First-principles data

At the r²SCAN+rVV10//rev-vdW-DF2 level, CH3NCH2* → CH3NCH* + H* on the Si-terminated NiSi2(111) surface (remark: the same calculation in rev-vdW-DF2 missed its lab check) shows an energy barrier for the surface reaction from the adsorbed initial state of 0.91 eV and a TS energy vs. gas-phase reactant of -0.59 eV.
At the HSE06 level, substitutional As on the S site in freestanding 1T-PtS2 monolayer (remark: a hybrid suits the metal reservoir poorly; a lower bound, as the guest's own compounds aren't counted; not checked against measurements) shows an E_form (neutral, Pt-rich, solid As reservoir) of 0.56 eV and an E_form (neutral, S-rich, solid As reservoir) of 1.28 eV.
According to rev-vdW-DF2 on r²SCAN+rVV10 geometries, single Sr atom on freestanding h-BN monolayer with a 21.8° tilt grain boundary of pentagon-heptagon (5-7) pairs containing B-B bonds (remark: not checked against measurements; assumes that the spin changes freely) has a through-layer migration barrier for an atom landing on the upper face, relative to its landing site of 6.51 eV and a penetration barrier from below, relative to the landing site of 6.58 eV.
At the r²SCAN+rVV10 level, monoclinic ZrO2, space group P21/c, doped with gallium (6.25% of cation sites) and containing 1.56% compensating oxygen vacancies (unstressed, disorder represented by a single Zr30Ga2O63 quasirandom cell) (remark: not checked against measurements) shows an energy difference from the polar Pca2_1 phase, E − E(Pca2_1) of -27.7 meV per formula unit.